Computed values

compound, symmetry, case, functional, remark, result
bixbyite In2O3, -, "Mg–N complex (MgIn–NO), charge +1, C1 symmetry, atom: the defect's N, with 1 O, 1 Mg and 2 In as neighbours", DFT-r2SCAN, -, "single-atom (Einstein) wavenumber (stiffest axis, with all other atoms held) 769 cm-1; single-atom (Einstein) wavenumber (middle axis, with all other atoms held) 421 cm-1; single-atom (Einstein) wavenumber (softest axis, with all other atoms held) 371 cm-1"
β-Ga2O3, -, "Be–Sn complex (BeGa–SnGa), charge 0, at a 4-fold site of Ga and a 6-fold site of Ga, Cs symmetry, atom: the defect's Be, with 4 O as neighbours", HSE06 at r2SCAN's lattice, -, "single-atom (Einstein) wavenumber (stiffest axis, with all other atoms held) 731 cm-1"
SeZn, -, "Al–vacancy complex (AlZn–VZn), charge -1, Cs symmetry, atom: the defect's Al, with 4 Se as neighbours", DFT-r2SCAN, -, "single-atom (Einstein) wavenumber (stiffest axis, with all other atoms held) 350 cm-1; single-atom (Einstein) wavenumber (middle axis, with all other atoms held) 308 cm-1; single-atom (Einstein) wavenumber (softest axis, with all other atoms held) 307 cm-1"
α-Al2O3, -, "substitutional Be impurity at the Al site (BeAl), charge -1, C3 symmetry, atom: the defect's Be, with 3 O as neighbours", DFT-r2SCAN, -, "single-atom (Einstein) wavenumber (stiffest axis, with all other atoms held) 703 cm-1; single-atom (Einstein) wavenumber (middle axis, with all other atoms held) 702 cm-1; single-atom (Einstein) wavenumber (softest axis, with all other atoms held) 377 cm-1"
hexagonal La2O3, P-3m1, "Hf on La's site next to Si on La's site, charge +2, at a 4-fold site of O, C1 but nearly Cs symmetry, atom: the defect's Si, with 4 O as neighbours", DFT-r2SCAN, -, "single-atom (Einstein) wavenumber (stiffest axis, with all other atoms held) 664 cm-1; single-atom (Einstein) wavenumber (middle axis, with all other atoms held) 625 cm-1; single-atom (Einstein) wavenumber (softest axis, with all other atoms held) 568 cm-1"
cubic C, Fd-3m, "N–O complex (NC–OC), charge -1, Cs symmetry, atom: the defect's O, with 2 C as neighbours", DFT-r2SCAN, -, "single-atom (Einstein) wavenumber (stiffest axis, with all other atoms held) 952 cm-1; single-atom (Einstein) wavenumber (middle axis, with all other atoms held) 750 cm-1; single-atom (Einstein) wavenumber (softest axis, with all other atoms held) 455 cm-1"
AsGa, -, "S–Zn complex (SAs–ZnGa), charge 0, C3v symmetry, atom: the defect's S, with 3 Ga and 1 Zn as neighbours", HSE06 at r2SCAN's lattice, -, "single-atom (Einstein) wavenumber (stiffest axis, with all other atoms held, 64-site cell, one k-point) 251 cm-1"
GaN, -, "Mn–S complex (MnGa–SN), charge 0, Cs symmetry, atom: the defect's S, with 3 Ga and 1 Mn as neighbours", DFT-r2SCAN, -, "single-atom (Einstein) wavenumber (stiffest axis, with all other atoms held) 384 cm-1; single-atom (Einstein) wavenumber (middle axis, with all other atoms held) 381 cm-1; single-atom (Einstein) wavenumber (softest axis, with all other atoms held) 351 cm-1"
monoclinic O2Zr, -, "Ge–N complex (GeZr–NO), charge +1, at a 3-fold site of O, C1 symmetry, atom: the defect's N, with 1 O, 1 Ge and 2 Zr as neighbours", DFT-r2SCAN, -, "single-atom (Einstein) wavenumber (stiffest axis, with all other atoms held) 722 cm-1; single-atom (Einstein) wavenumber (middle axis, with all other atoms held) 574 cm-1; single-atom (Einstein) wavenumber (softest axis, with all other atoms held) 409 cm-1"
4H-CSi, -, "substitutional vanadium impurity at the Si site paired with H at an interstitial site, 4H polytype, charge -1, nearly C3v symmetry, atom: the defect's H, with 1 V and 3 Si as neighbours", DFT-r2SCAN, -, "single-atom (Einstein) wavenumber (stiffest axis, with all other atoms held) 1762 cm-1; single-atom (Einstein) wavenumber (middle axis, with all other atoms held) 1215 cm-1; single-atom (Einstein) wavenumber (softest axis, with all other atoms held) 1180 cm-1"
cubic O3Sc2, Ia-3, "Al–N complex (AlSc–NO), charge +4, C1 symmetry, atom: the defect's Al, with 3 O, 1 N and 2 Sc as neighbours", DFT-r2SCAN, -, "single-atom (Einstein) wavenumber (stiffest axis, with all other atoms held) 625 cm-1; single-atom (Einstein) wavenumber (middle axis, with all other atoms held) 562 cm-1; single-atom (Einstein) wavenumber (softest axis, with all other atoms held) 442 cm-1"
cubic BN, -, "C–O complex (CN–ON), charge 0, Cs symmetry, atom: the defect's C, with 4 B as neighbours", HSE06 at r2SCAN's lattice, -, "single-atom (Einstein) wavenumber (stiffest axis, with all other atoms held) 1055 cm-1"
zircon-type O4SiZr, -, "P–vacancy complex (PSi–VSi), charge 0, Cs symmetry, atom: the defect's P, with 4 O as neighbours", DFT-r2SCAN, -, "single-atom (Einstein) wavenumber (stiffest axis, with all other atoms held) 794 cm-1; single-atom (Einstein) wavenumber (middle axis, with all other atoms held) 727 cm-1; single-atom (Einstein) wavenumber (softest axis, with all other atoms held) 682 cm-1"
anatase O2Ti, I41/amd, "N–N complex (NO–NO), charge +4, C2 symmetry, atom: one of the defect's two N, with 1 N and 2 Ti as neighbours", DFT-r2SCAN, -, "single-atom (Einstein) wavenumber (stiffest axis, with all other atoms held) 1660 cm-1; single-atom (Einstein) wavenumber (middle axis, with all other atoms held) 358 cm-1; single-atom (Einstein) wavenumber (softest axis, with all other atoms held) 261 cm-1"
2H-Se2W, P63/mmc, "Cl–P complex (ClSe–PSe), 2H polytype, at the measured lattice, charge 0, C3v symmetry, atom: the defect's P, with 3 W as neighbours", DFT-r2SCAN, -, "single-atom (Einstein) wavenumber (stiffest axis, with all other atoms held) 365 cm-1; single-atom (Einstein) wavenumber (middle axis, with all other atoms held) 332 cm-1; single-atom (Einstein) wavenumber (softest axis, with all other atoms held) 327 cm-1"
zircon-type HfO4Si, -, "La–P complex (LaHf–PSi), charge 0, C2v symmetry, atom: the defect's P, with 4 O as neighbours", DFT-r2SCAN, -, "single-atom (Einstein) wavenumber (stiffest axis, with all other atoms held) 805 cm-1; single-atom (Einstein) wavenumber (middle axis, with all other atoms held) 750 cm-1; single-atom (Einstein) wavenumber (softest axis, with all other atoms held) 701 cm-1"
ordered Hf0.5Zr0.5O2, Pc, "C–Sc complex (CO–ScHf), polar orthorhombic phase, Hf and Zr in alternate (001) planes, charge +1, at a 3-fold site of O, C1 symmetry, atom: the defect's C, with 2 O, 1 Zr, 1 Sc and 1 Hf as neighbours", DFT-r2SCAN, the structure may be metastable in r2SCAN; the ground state's spin is unsure, "single-atom (Einstein) wavenumber (stiffest axis, with all other atoms held) 800 cm-1; single-atom (Einstein) wavenumber (middle axis, with all other atoms held) 666 cm-1; single-atom (Einstein) wavenumber (softest axis, with all other atoms held) 428 cm-1"
Si, -, "S–Ni complex (S_{Si}–Ni_{i}), charge 0, Cs symmetry, atom: the defect's S, with 1 Ni and 3 Si as neighbours", DFT-r2SCAN, -, "single-atom (Einstein) wavenumber (stiffest axis, with all other atoms held) 355 cm-1; single-atom (Einstein) wavenumber (middle axis, with all other atoms held) 227 cm-1; single-atom (Einstein) wavenumber (softest axis, with all other atoms held) 204 cm-1; single-atom (Einstein) wavenumber (stiffest axis, with all other atoms held, 64-site cell, one k-point) 350 cm-1"
wurtzite BeO, P63mc, "substitutional F impurity at the O site (FO), charge -1, Cs symmetry, atom: the defect's F, with 3 Be as neighbours", DFT-r2SCAN, -, "single-atom (Einstein) wavenumber (stiffest axis, with all other atoms held) 607 cm-1; single-atom (Einstein) wavenumber (middle axis, with all other atoms held) 354 cm-1; single-atom (Einstein) wavenumber (softest axis, with all other atoms held) 294 cm-1"
α-SnO, P4/nmm, "Na on Sn's site next to interstitial H, charge 0, C1 symmetry, atom: the defect's H, with 1 O and 1 Na as neighbours", DFT-r2SCAN, -, "single-atom (Einstein) wavenumber (stiffest axis, with all other atoms held) 3274 cm-1; single-atom (Einstein) wavenumber (middle axis, with all other atoms held) 906 cm-1; single-atom (Einstein) wavenumber (softest axis, with all other atoms held) 753 cm-1"
rutile O2Sn, P42/mnm, "N–N complex (NO–NO), charge +2, C1 symmetry, atom: one of the defect's two N, with 1 N and 3 Sn as neighbours", DFT-r2SCAN, -, "single-atom (Einstein) wavenumber (stiffest axis, with all other atoms held) 958 cm-1; single-atom (Einstein) wavenumber (middle axis, with all other atoms held) 521 cm-1; single-atom (Einstein) wavenumber (softest axis, with all other atoms held) 301 cm-1"
alpha-quartz SiO2, P3221, "C on Si's site next to interstitial Cu, charge 0, C1 symmetry, atom: the defect's C, with 2 O and 1 Cu as neighbours", DFT-r2SCAN, -, "single-atom (Einstein) wavenumber (stiffest axis, with all other atoms held) 1134 cm-1; single-atom (Einstein) wavenumber (middle axis, with all other atoms held) 1093 cm-1; single-atom (Einstein) wavenumber (softest axis, with all other atoms held) 359 cm-1"
Ge, -, "C–S complex (CGe–SGe), at the measured lattice, charge 0, C3v symmetry, atom: the defect's C, with 3 Ge as neighbours", DFT-r2SCAN, -, "single-atom (Einstein) wavenumber (stiffest axis, with all other atoms held) 656 cm-1; single-atom (Einstein) wavenumber (middle axis, with all other atoms held) 656 cm-1; single-atom (Einstein) wavenumber (softest axis, with all other atoms held) 252 cm-1"